Relaxed structures from a DFT study of these cases:
- the etch step (*Ge)2(*SiF)GeF + F2(g) → (*Ge)(*SiF)GeF2 + *GeF (F2 breaking the Ge-Ge back bond) on Si0.5Ge0.5(100)-(2×1), with one F on each dimer atom
- the etch step F2(g) → F (on a further Si and a further Ge) + F (on its neighbour Ge), with the surface's Si-Ge parted (the first reaction of F2 near the Ge-Ge back bond of (*Ge)2(*SiF)GeF) on Si0.5Ge0.5(100)-(2×1), with one F on each dimer atom

They can include metastable forms and reference structures, such as a clean host or a free molecule. Learned potentials proposed many of the starting structures, and made any amorphous part.

A slab (F10Ge28H16Si28), relaxed in r2SCAN+rVV10 with the first 32 atoms held:
82
Lattice="11.0667 0 0 0 11.0667 0 0 0 27.5" pbc="T T F"
H 3.598 0.842 6.015
H 9.121 0.841 6.005
H 4.704 1.916 6.021
H 10.257 1.954 6.036
H 0.807 3.582 6.037
H 6.372 3.599 6.017
H 1.93 4.685 6.029
H 7.483 4.721 6.046
H 9.133 6.326 6.044
H 3.584 6.371 6
H 4.724 7.489 6.036
H 10.237 7.505 6.044
H 0.831 9.102 6.049
H 6.342 9.119 6.042
H 1.928 10.234 6.017
H 7.467 10.225 6.018
Ge 2.767 0 6.959
Ge 8.3 0 6.959
Si 0 2.767 6.959
Ge 5.533 2.767 6.959
Ge 2.767 5.533 6.959
Si 8.3 5.533 6.959
Si 0 8.3 6.959
Si 5.533 8.3 6.959
Si 1.383 1.383 8.343
Ge 6.917 1.383 8.343
Si 4.15 4.15 8.343
Ge 9.683 4.15 8.343
Si 1.383 6.917 8.343
Si 6.917 6.917 8.343
Ge 4.15 9.683 8.343
Ge 9.683 9.683 8.343
Si 2.728 2.805 9.672
Si 0.046 5.518 9.703
Ge 5.539 5.527 9.722
Ge 2.749 8.281 9.741
Si 8.261 8.305 9.686
Si 5.546 11.054 9.716
Ge 0.002 0.039 9.763
Ge 8.33 2.739 9.785
Ge 4.118 1.39 11.001
Ge 9.665 6.909 10.997
Si 1.368 4.127 11.116
Si 6.934 4.153 11.072
Si 1.396 9.696 11.074
Si 9.71 1.392 11.217
Ge 4.162 6.92 11.202
Ge 6.912 9.675 11.155
Ge 5.54 2.771 12.406
Si 8.283 5.539 12.366
Ge 11.05 8.326 12.405
Si 2.769 11.057 12.379
Si 0.035 2.76 12.545
Ge 2.73 5.49 12.585
Si 5.539 8.312 12.604
Ge 8.338 11.062 12.633
Si 1.422 1.298 13.817
Ge 9.668 4.221 13.838
Si 6.959 6.854 13.82
Si 4.118 9.764 13.834
Ge 1.312 6.95 13.937
Si 9.761 9.639 13.944
Ge 6.844 1.406 13.972
Ge 4.203 4.112 13.958
Si 5.007 0.434 15.136
Ge 3.261 2.171 15.1
Ge 7.761 3.366 15.101
Si 6.034 5.12 15.109
Si 10.556 6.011 15.132
Ge 8.815 7.738 15.066
Ge 2.261 8.885 15.075
Si 0.495 10.614 15.094
F 5.343 0.005 16.632
F 5.69 5.552 16.602
F 10.892 5.599 16.632
F 0.17 11.044 16.593
F 2.76 2.557 16.724
F 8.308 8.048 16.712
F 2.728 8.504 16.711
F 8.237 3.099 16.763
F 8.286 10.392 16.836
F 8.328 0.743 16.864
